Calculated properties

the TiGeO₄(010) surface (No. 65) (slab thickness = 13.0 Å) was studied in HSEsol, where its theoretical E_gap equals 2.83 eV.